{"compound": "NaTlCeS₃", "space_group": "P2₁/m", "method": "DFT-HSE06", "calculated least direct gap [eV]": 1.49, "calculated band gap with spin-orbit coupling [eV]": 1.32, "calculated least direct gap with spin-orbit coupling [eV]": 1.38}